{"formula": "Cs2Se (cesium selenide)", "sg": "Pbca", "xc": "r²SCAN", "density [g/cm³]": 4.16, "energy above competing phases [meV/atom]": 34, "cohesive energy [eV/atom]": 2.55, "experiment": "Cs2Se (phase not stated): density 4.39 g/cm³ (pycnometric), cohesive energy 2.85 eV per atom (heats of formation)"}